First-principles data

Compound & Symmetry & Functional & E$_{form}$ [eV atom⁻¹] \\
\hline
Ru$_{4}$NiPdAl$_{4}$ & Amm2, No. 38 & r²SCAN & -0.5 \\